| Formula | Space group | Case | Theory | Computed band-gap energy [eV] | lab value |
|---|---|---|---|---|---|
| C₂₂H₁₈O₂ | No. 2 | at 3 GPa | DD-PBE0 | 3.99 | - |
| SnS₂ | No. 227 | at 3 GPa | HSE | 2.04 | SnS2 (phase not stated) at ambient pressure: band gap 2.18 eV (bulk) |